First-principles data

[r²SCAN+rVV10] Bi1 Ge1 Te3 (P-31m, no. 162), (0001) facet, outermost layer 3 Te, subsurface Ge: outer atoms move out from slab middle (Te) = 0.01 Å
[DFT-r2SCAN] NaBaPdH3 (P63/mmc), (10-10) surface, ending in BaPdH over 2 H: outer atoms move out from slab middle (Ba) = -0.12 Å, outer atoms move out from slab middle (Pd) = -0.54 Å, outer atoms move out from slab middle (H) = -0.03 Å
[r²SCAN+rVV10] F6 Sn1 Zr1 (P2/c, no. 13), (001) facet, outermost layer F, subsurface F and F: outer atoms move out from slab middle (F) = 0.36 Å
[DFT-r2SCAN] Cu1 Ir1 O6 Sr3 (C2/c, no. 15), (11-1) facet, outermost layer Sr, subsurface Sr and 2 O: outer atoms move out from slab middle (Sr) = -0.25 Å
[DFT-r2SCAN] Al4 O7 Zn1 (C2/c, no. 15), (201) facet, outermost layer Al, subsurface O, Al and 2 O: outer atoms move out from slab middle (Al) = -1.31 Å
[r²SCAN+U+rVV10] Cl7 Mn2 Rb3 (I4/mmm, no. 139), (101) facet, outermost layer half a plane of Rb, subsurface Cl, Rb and Cl: outer atoms move out from slab middle (Rb) = -0.33 Å
[DFT-r2SCAN] Ba1 F1 Ga1 O4 Sr2 (I4/mcm, no. 140), (112) facet, outermost layer half a plane of Ga2F2, subsurface O: outer atoms move out from slab middle (F) = -0.16 Å, outer atoms move out from slab middle (Ga) = -0.40 Å
[DFT-r2SCAN] Ba3 O5 S1 Sc2 (P4/mmm, no. 123), (113) facet, outermost layer half a plane of Sc2S, subsurface 2 O: outer atoms move out from slab middle (S) = -0.37 Å, outer atoms move out from slab middle (Sc) = -0.22 Å
[DFT-r2SCAN] Al1 Bi1 S2 (C2/c, no. 15), (20-1) facet, outermost layer half a plane of Bi, subsurface S: outer atoms move out from slab middle (Bi) = -0.26 Å
[DFT-r2SCAN] Mo3 Se3 Tl1 (P63/m, no. 176), (21-30) facet, outermost layer Se, subsurface half a plane of Mo2Se4, Tl, 2 Mo, Se and 2 Mo: outer atoms move out from slab middle (Se) = -0.03 Å
[DFT-r2SCAN] rock-salt silver(I) fluoride (Fm-3m, no. 225), (111) facet, outermost layer half a plane of F, subsurface Ag: outer atoms move out from slab middle (F) = -0.41 Å
[DFT-r2SCAN] δ-NiIn, (111) facet, outermost layer half a plane of Ni, subsurface In: outer atoms move out from slab middle (Ni) = -0.44 Å
[DFT-r2SCAN] YbCuPb (P63/mmc), (10-10) surface, ending in CuPb over 2 Yb: outer atoms move out from slab middle (Cu) = -0.09 Å, outer atoms move out from slab middle (Pb) = 0.20 Å
[DFT-r2SCAN] Cd3 Tm1 (Cmcm, no. 63), (010) facet, outermost layer Cd, subsurface Tm: outer atoms move out from slab middle (Cd) = -0.09 Å
[DFT-r2SCAN] Co1 Ga1 Ho1 (Pnma, no. 62), (001) facet, outermost layer Ho, subsurface Ga: outer atoms move out from slab middle (Ho) = -0.32 Å
[r²SCAN+U] 9R-barium manganite (R-3m, no. 166), (10-14) facet, outermost layer half a plane of O, subsurface Mn: outer atoms move out from slab middle (O) = 0.43 Å
[r²SCAN+rVV10] Bi1 Ca1 Cu1 (P63/mmc, no. 194), (10-10) facet, outermost layer Cu (out of CuBi), subsurface Bi (out of CuBi) and 2 Ca: outer atoms move out from slab middle (Cu) = -0.35 Å
[r²SCAN+rVV10] manganese phosphorus triselenide (MnPSe3) (R-3, no. 148), (10-11) facet, outermost layer P, subsurface Se: outer atoms move out from slab middle (P) = 0.12 Å
[DFT-r2SCAN] Hf2 N6 Sc1 Zr3 (C2/m, no. 12), (10-1) facet, outermost layer Hf2 N6 Sc1 Zr3, subsurface Hf2 N6 Sc1 Zr3: outer atoms move out from slab middle (N) = 0.04 Å, outer atoms move out from slab middle (Zr) = -0.12 Å, outer atoms move out from slab middle (Hf) = -0.12 Å, outer atoms move out from slab middle (Sc) = -0.06 Å
[DFT-r2SCAN] Ba(NH3)(BH4)2 (Pnma), (001) surface, ending in H over 2 H: outer atoms move out from slab middle (H) = -0.04 Å
[r²SCAN+rVV10] Ag2 S2 Se2 Sn1 Sr1 (C2, no. 5), (001) facet, outermost layer half a plane of Sr, subsurface Se, Ag and SnS: outer atoms move out from slab middle (Sr) = -0.75 Å
[DFT-r2SCAN] Mo1 W1 (Fd-3m, no. 227), (100) facet, outermost layer Mo1 W1, subsurface Mo1 W1: outer atoms move out from slab middle (W) = -0.18 Å, outer atoms move out from slab middle (Mo) = -0.17 Å
[DFT-r2SCAN] thortveitite-type Mg2As2O7 (C2/m), (111) surface, ending in O over O and Mg: outer atoms move out from slab middle (O) = -0.08 Å
[r²SCAN+rVV10] Cs2 P1 Se5 (P-1, no. 2), (100) facet, outermost layer Se, subsurface Cs: outer atoms move out from slab middle (Se) = -0.12 Å
[DFT-r2SCAN] C1 N4 Ti5 (R-3m, no. 166), (10-110) facet, outermost layer C1 N4 Ti5, subsurface C1 N4 Ti5: outer atoms move out from slab middle (N) = 0.03 Å, outer atoms move out from slab middle (Ti) = -0.11 Å, outer atoms move out from slab middle (C) = 0.08 Å
[r²SCAN+rVV10] C8H9CoNO6 (P-1), (100) surface, ending in H (out of CH) over O, H, H, O, H, HN, O, CoH, C (out of CH) and HO: outer atoms move out from slab middle (H) = -0.51 Å
[DFT-r2SCAN] GeVO2 (R-3m), (0001) surface, ending in half a plane of Ge over O: outer atoms move out from slab middle (Ge) = -0.20 Å
[DFT-r2SCAN] C14 MgZn2, (10-10) facet, outermost layer Mg2Zn, subsurface 2 Zn: outer atoms move out from slab middle (Mg) = -0.01 Å, outer atoms move out from slab middle (Zn) = 0.15 Å
[DFT-r2SCAN] Al1 Mo1 O7 V1 (Pnma, no. 62), (100) facet, outermost layer O, subsurface MoO2: outer atoms move out from slab middle (O) = -0.09 Å
[DFT-r2SCAN] SrSi2B2O8 (Pnma), (100) surface, ending in O (out of 3 O) over 2 B, 2 O (out of 3 O), 2 O, Sr, 2 O, 2 Si, O, O, 2 Si, 2 O, Sr, 2 O and 3 O: outer atoms move out from slab middle (O) = -0.13 Å
[DFT-r2SCAN] Hf3 P2 (Pnma, no. 62), (013) facet, outermost layer P, subsurface P and 2 Hf: outer atoms move out from slab middle (P) = -0.01 Å
[DFT-r2SCAN] Co6 Ga1 Mn5 (Cmmm, no. 65), (100) facet, outermost layer Co6 Ga1 Mn5, subsurface Co6 Ga1 Mn5: outer atoms move out from slab middle (Mn) = -0.04 Å, outer atoms move out from slab middle (Co) = 0.07 Å, outer atoms move out from slab middle (Ga) = -0.03 Å